{"formula": "In3AlAs4", "sg": "P-4m2", "case": "neutral As vacancy (next to 2 Al and 2 In), 32-atom cell, from the pure elements", "xc": "HSE06 hybrid DFT", "remark": "doubtful: it includes the strain energy of another functional's geometry", "formation energy [eV]": 3.59}
{"formula": "Ti8AlSb2", "sg": "C2/m", "case": "(110) surface, 11.8 Å film", "xc": "DFT (PBEsol)", "mean distance to the nearest neighbour [Å]": 2.693, "distance between the film's outermost nuclei [Å]": 10.82, "shortest distance between two atoms [Å]": 2.537}
{"formula": "molybdenum dichloride dioxide", "sg": "Cc", "case": "two-dimensional crystal, 1-layer", "xc": "HSE06 hybrid DFT", "ionization potential [eV]": 9.03}
{"formula": "Ga₉NAs₈", "sg": "P31m", "case": "neutral hydrogen interstitial, periodic cell with 36 atoms", "xc": "HSE06 hybrid DFT", "calculated gap between filled and empty levels [eV]": 0.000}
{"formula": "Mg3Zr4", "sg": "P63/m", "case": "(0001) surface, 5.0 Å film", "xc": "mBEEF", "density of states within about 0.2 eV of the Fermi level [states/eV per atom]": 1.152}
{"formula": "AgNi₇B₄", "sg": "Immm", "case": "near configuration", "xc": "SCAN+rVV10", "remark": "doubtful: it includes the strain energy of another functional's geometry", "interaction energy of the pair (negative for attraction) [eV]": -0.106}
{"formula": "Ta₂TiTe₄(1 1 0) surface", "sg": "C2/m", "case": "t_film = 3.5 Å", "xc": "HSE06 hybrid DFT", "magnetic moment [μB/atom]": 0.29}
{"formula": "Y3InS", "sg": "Cmcm", "case": "P substituting for S, 1 in 6", "xc": "PET-MAD-S 1.6 (machine-learned potential)", "substitution energy [eV]": 1.10}
{"formula": "HgLiCsSe₂", "sg": "C2/m", "case": "neutral missing selenium atom, relative to the pure elements, supercell of 30 atoms", "xc": "PET-OMAD-S (machine-learned potential)", "formation energy [eV]": 1.37}
{"formula": "Ga₂SrBaF₁₀", "sg": "C2", "xc": "SevenNet-l3i5 (machine-learned potential)", "formation energy [eV/atom]": -3.23}
{"formula": "Ta5Mo3", "sg": "C2/m", "xc": "EAM (force field)", "lowest optical phonon at the zone centre (negative if imaginary) [cm⁻¹]": 82.02}
{"formula": "In₂CuPd₃(1 1 0) surface", "sg": "P4/mmm", "case": "t_film = 6.9 Å", "xc": "HSE06 hybrid DFT", "calculated band gap [eV]": 0.00}